DFT results

Sn2PtS6 [C2/m], two-dimensional crystal, 1-layer slab / r²SCAN+rVV10 / harmonic mean of the directional hole effective masses 0.504 m_e
Sr3Ta2O8 [R-3m] / DFT (r2SCAN) (remark: doubtful) / harmonic mean of the directional hole effective masses 2.235 m_e
Li4Mg4BiAs3 [P-43m] / DFT (PBEsol) / harmonic mean of the directional hole effective masses 0.216 m_e / shear modulus (VRH average) 32.55 GPa / isotropic Young's modulus in the Voigt–Reuss–Hill (VRH) scheme 78.50 GPa / frequency of the highest optical mode at Γ in the computed cell 409.9 cm-1 / mixing enthalpy with respect to F-43m LiMgAs and F-43m LiMgBi 23.56 meV atom⁻¹ / isotropic Poisson ratio (VRH) 0.206
SiSe [Cmc2_1] / rVV10 / harmonic mean of the directional hole effective masses 1.125 m_e
Bi2S2Te [R-3m] / r²SCAN+rVV10 / harmonic mean of the directional hole effective masses 0.911 m_e
ScSbSe2Te [Cm] / rVV10 / harmonic mean of the directional hole effective masses 0.266 m_e / shear modulus (VRH average) 20.18 GPa / isotropic Young's modulus in the Voigt–Reuss–Hill (VRH) scheme 50.72 GPa / isotropic Poisson ratio (VRH) 0.257
B3AlNAs2P [Amm2] / GFN1-xTB (tight binding) / harmonic mean of the directional hole effective masses 0.224 m_e / shear modulus (VRH average) 87.80 GPa / isotropic Young's modulus in the Voigt–Reuss–Hill (VRH) scheme 217.2 GPa / frequency of the highest optical mode at Γ in the computed cell 750.9 cm-1 / mixing enthalpy with respect to Amm2 B3AlNP3 and Amm2 B3AlNAs3 36.23 meV atom⁻¹ / isotropic Poisson ratio (VRH) 0.237
FrK2As [Fm-3m] / r²SCAN+D4 (remark: doubtful) / harmonic mean of the directional hole effective masses 0.416 m_e
MoSeTe [Imm2] / r²SCAN+rVV10 / harmonic mean of the directional hole effective masses 1.283 m_e
Cu2SnCl6 [R-3] / rVV10 (remark: doubtful: the gap is so narrow that the bands may be inverted) / harmonic mean of the directional hole effective masses 3.505 m_e
CsZnCd3PAs2 [Fmmm] / DFT (r2SCAN) / harmonic mean of the directional hole effective masses 0.284 m_e
NbTeI3 [P2/c] / DFT-LDA / harmonic mean of the directional hole effective masses 1.214 m_e
MgCuAgTiS4 [I-4] / mBJ (remark: doubtful) / harmonic mean of the directional hole effective masses 1.855 m_e
SnHgSe2 [R3m] / r²SCAN+D3(BJ) / harmonic mean of the directional hole effective masses 0.327 m_e
ZnCd5B2P2O14 [P1] / DFT (r2SCAN) (remark: doubtful) / harmonic mean of the directional hole effective masses 3.294 m_e
ScInS3 [Cmc2_1], two-dimensional crystal, 1-layer slab / r²SCAN+rVV10 / harmonic mean of the directional hole effective masses 0.431 m_e
Mn3PtS8 [R-3m] / DFT (r2SCAN) / harmonic mean of the directional hole effective masses 1.491 m_e / largest on-site spin moment 3.129 μB
CsKScInO4 [P-1] / DFT (PBEsol) (remark: doubtful) / harmonic mean of the directional hole effective masses 1.002 m_e
Ga2AlAsP2 [C222_1] / DFT (PBEsol) / harmonic mean of the directional hole effective masses 0.215 m_e / shear modulus (VRH average) 47.39 GPa / isotropic Young's modulus in the Voigt–Reuss–Hill (VRH) scheme 118.8 GPa / frequency of the highest optical mode at Γ in the computed cell 431.7 cm-1 / mixing enthalpy with respect to I-4m2 Ga2AlP3 and I-4m2 Ga2AlAs3 7.239 meV atom⁻¹ / isotropic Poisson ratio (VRH) 0.253
NdBr3 [Cmcm], sheet, 2 layers / HSE06+D3(BJ) / harmonic mean of the directional hole effective masses 0.557 m_e / largest on-site spin moment 2.850 μB
Si2As2O [Cmc2_1] / DFT (r2SCAN) / harmonic mean of the directional hole effective masses 0.711 m_e / median optical transition energy 4.811 eV
ordered HfS0.5Se1.5 [Pmn2_1], two-dimensional crystal, 2-layer / rVV10 / harmonic mean of the directional hole effective masses 0.195 m_e
Na2PtS2 [Immm] / DFT (PBEsol) / harmonic mean of the directional hole effective masses 1.087 m_e
ordered GaSe0.5S0.5 [Pm], two-dimensional crystal, 2-layer / rVV10 / harmonic mean of the directional hole effective masses 2.266 m_e
SnGeO3 [P2_1/c], two-dimensional crystal, 1-layer slab / vdW-DF3-opt2 / harmonic mean of the directional hole effective masses 1.006 m_e
ScPbIO6 [P312] / mBEEF / harmonic mean of the directional hole effective masses 0.676 m_e
CdPSe2S [C2/m] / GLLB-SC (remark: doubtful) / harmonic mean of the directional hole effective masses 0.795 m_e
Al6PAs5 [C2] / DFT (r2SCAN) / harmonic mean of the directional hole effective masses 0.283 m_e
SnO2 [P63/mmc] / DFT (PBEsol) (remark: doubtful) / harmonic mean of the directional hole effective masses 3.418 m_e
ordered Sn0.25Si0.75O2 [Immm] / DFT (PBEsol) / harmonic mean of the directional hole effective masses 1.316 m_e / shear modulus (VRH average) 149.4 GPa / isotropic Young's modulus in the Voigt–Reuss–Hill (VRH) scheme 375.2 GPa / frequency of the highest optical mode at Γ in the computed cell 911.7 cm-1 / isotropic Poisson ratio (VRH) 0.256 / longitudinal wave velocity of the polycrystalline aggregate 9.428 km/s
MgNbRuAl [F-43m] / hybrid DFT (HSE06) (remark: doubtful) / harmonic mean of the directional hole effective masses 0.533 m_e
Cs3TaS2Se2 [Fmm2] / MS0 (remark: doubtful) / harmonic mean of the directional hole effective masses 2.221 m_e